{"formula": "tetragonal KLaFe2O6 (potassium lanthanum iron oxide)", "sg": "P4/mmm", "case": "neutral vacancy on the La sublattice (V_La), simulation box of 40 atoms", "xc": "MS1", "remark": "doubtful", "net spin magnetic moment per cell [Bohr magnetons]": 29.19}
{"formula": "rhombohedral MgHg4Te5 (magnesium mercury telluride)", "sg": "R3m", "case": "(010) facet, 4.6 Å slab", "xc": "DFT (r2SCAN)", "ionization potential (IP) [eV]": 5.36}
{"formula": "AgSb2Te4", "sg": "R-3m", "case": "sheet, 1 layer", "xc": "rVV10", "ΔEf [eV/atom]": -0.01}
{"formula": "monoclinic FeCo4NiPd2 intermetallic", "sg": "Cm", "xc": "PET-OMat-S (machine-learned potential)", "V/N [Å^3/atom]": 12.3}
{"formula": "BaCa", "sg": "R-3m", "case": "Y substituting for Ca, 1 in 16", "xc": "vdW-DF2", "remark": "doubtful: it includes the strain energy of another functional's geometry", "substitution energy [eV]": 0.64}
{"formula": "rhombohedral ZnAl2SnO6 (zinc aluminum tin oxide)", "sg": "R3", "case": "Ge substituting for Sn (Ge_Sn), sublattice concentration 1/4", "xc": "DFT-LDA", "theoretical largest gap near EF [eV]": 2.870, "theoretical HOMO-LUMO energy gap ΔEHL [eV]": 2.870}
{"formula": "Na3LiS4", "sg": "C222", "xc": "DFT (r2SCAN)", "ΔEf [eV/atom]": -0.94}
{"formula": "rhombohedral Hf2Mo3Cr intermetallic", "sg": "R-3m", "case": "neutral vacancy on the Mo sublattice (V_Mo), simulation box of 24 atoms", "xc": "r²SCAN+rVV10", "density of electronic states g(E) within roughly 0.4 eV on either side of the Fermi level [states/eV per atom]": 0.806}
{"formula": "ScB4", "sg": "P4/mbm", "case": "(100) surface, 6.9 Å film", "xc": "DFT (r2SCAN)", "vacuum work function [eV]": 4.27}
{"formula": "pyrochlore Lu2Ir2O7", "case": "S substituting for O (S_O) (next to 4 Lu), sublattice concentration 1/28", "xc": "DFT (r2SCAN)", "substitution energy [eV]": 5.52}
{"formula": "orthorhombic ScAgSe2 (scandium silver selenide)", "sg": "P2_12_12_1", "case": "(010) facet, 9.8 Å slab", "xc": "HISS", "theoretical electronic band gap [eV]": 2.76}
{"formula": "monoclinic Y6Ge2BiTe3", "sg": "C2/m", "case": "neutral Bi-on-Te antisite defect (Bi_Te) (site 1 of 2), simulation box of 36 atoms", "xc": "optB88-vdW", "density of electronic states g(E) within roughly 0.4 eV on either side of the Fermi level [states/eV per atom]": 0.210}
{"formula": "tetragonal HfZrTi2Cu4Si8", "sg": "I4mm", "xc": "PET-OMAD-S (machine-learned potential)", "ΔEf [eV/atom]": -0.55}
{"formula": "rhombohedral Sc2ZrN2 (scandium zirconium nitride)", "sg": "R-3m", "case": "(11-20) facet, 8.0 Å slab", "xc": "HSEsol", "vacuum work function [eV]": 3.11}
{"formula": "monoclinic Ge4Sn5SiC6", "sg": "Cm", "xc": "PET-MAD-S 1.6 (machine-learned potential)", "V/N [Å^3/atom]": 16.7}
{"formula": "trigonal TeAs2", "sg": "P-3m1", "case": "neutral vacancy on the Te sublattice (V_Te) (3-fold site), 63-atom supercell, Te-rich conditions", "xc": "r²SCAN+D3(BJ)", "remark": "doubtful", "defect formation energy [eV]": 1.48}
{"formula": "tetragonal TaNb14Sn intermetallic", "sg": "P4/mmm", "case": "neutral vacancy on the Nb sublattice (V_Nb) (site 2 of 5), simulation box of 32 atoms", "xc": "DFT (r2SCAN)", "average outward movement of the atoms coordinating the defect site [Å]": -0.119, "displacement d_max of the most displaced host atom [Å]": 0.157}
{"formula": "monoclinic In6GaTe4Se3", "sg": "Cm", "case": "neutral Se-on-Te antisite defect (Se_Te) (site 2 of 4), 42-atom cell, chemical potentials of the pure elements", "xc": "SevenNet-0 (machine-learned potential)", "defect formation energy [eV]": -0.28}
{"formula": "rhombohedral SrMg2Cu2Sn2 intermetallic", "sg": "R-3m", "case": "In substituting for Mg (In_Mg), sublattice concentration 1/8", "xc": "HISS", "remark": "doubtful: this method may have relaxed the cell to another structure than the given one", "density of electronic states g(E) within roughly 0.4 eV on either side of the Fermi level [states/eV per atom]": 0.181}
{"formula": "orthorhombic ZrTaC2 (zirconium tantalum carbide)", "sg": "Pmmn", "case": "(010) facet, 4.6 Å slab", "xc": "hybrid DFT (HSE06)", "vacuum work function [eV]": 3.00}
{"formula": "tetragonal Sc6Al2CN", "sg": "I4/mmm", "case": "Ge substituting for Al (Ge_Al), sublattice concentration 1/6", "xc": "PET-OMat-S (machine-learned potential)", "substitution energy [eV]": -0.72}
{"formula": "rhombohedral In4AlN3P2(11-20) surface", "sg": "R3m", "case": "7.3 Å slab", "xc": "DFT (PBEsol)", "E_surf [J/m^2]": 0.46}
{"formula": "monoclinic As2Se3", "sg": "C2/m", "case": "Ti substituting for As (Ti_As) (3-fold site), sublattice concentration 1/12", "xc": "DD-RSH-CAM", "net spin magnetic moment per cell [Bohr magnetons]": 1, "max. atomic spin moment ms [Bohr magnetons]": 0.886}
{"formula": "orthorhombic Mn2Pd5Sb (manganese palladium antimonide)", "sg": "Pbam", "xc": "vdW-DF2", "density of electronic states g(E) within roughly 0.4 eV on either side of the Fermi level [states/eV per atom]": 0.523, "max. atomic spin moment ms [Bohr magnetons]": 3.900}